- (100) ScF$_{3}$ at the fivefold site, ligand transfer F* + BBr3 → Br* + BFBr2, which hands Br to a top Sc atom (originally bonded to 5 F), 1.62 nm² surface cell: r2SCAN+rVV10 (remark: the saddle covers only a later part of the step) Br-Sc distance at the transition state (a bond that the reaction forms) 2.97 Å, B-F distance at the transition state (a bond that the reaction forms) 1.36 Å, B-Br distance at the transition state (a bond that the reaction breaks) 2.48 Å, lower bound on the transition state's imaginary frequency 99 cm-1